Computed values

* GaAl4P5 in Imm2, pressurized to 1.5 GPa: DFT-PBEsol static k value 10.8